Computed values

* UGeTe (P4/nmm): r2SCAN calculated energy band gap 0.00 eV